{"formula": "monoclinic Sc6Sb2As3Te", "sg": "No. 12", "xc": "r²SCAN", "Te-5p N(E_F) per eV per Te atom": 0.059}
{"formula": "TaNb2Rh3", "sg": "P4/mmm", "xc": "r²SCAN", "Ta-5d N(E_F) per eV per Ta atom": 0.90, "Nb-4d N(E_F) per eV per Nb atom": 0.95, "Rh-4d N(E_F) per eV per Rh atom": 0.40}